hexagonal GaN, vacancy–vacancy complex (v_Ga–v_N), spin-1/2 center with charge +1 and roughly C1 symmetry
functional: PBEsol on HSE06 geometries
net spin on all the Ga atoms: 0.01 electrons
net spin on all the N atoms: 0.99 electrons

GaInO4Zn [P2/m, No. 10], tungsten–vacancy complex (W_In–v_Ga), Ga and Zn arranged in rows, spin-1/2 defect of charge +1, on the In site surrounded by 6 O at 2.19 Å on average, symmetry close to C1
functional: PBEsol on HSE06 geometries
remark: not fully relaxed
net spin on all the Ga atoms: -0.01 electrons
net spin on all the In atoms: 0.00 electrons
net spin on all the O atoms: 0.92 electrons
net spin on all the W atoms: 0.00 electrons
net spin on all the Zn atoms: 0.09 electrons